Calculated properties

At the PET-OMAD-S (machine-learned potential) level, NiAs-type titanium arsenide shows an atomic volume of 17.0 Å^3/atom.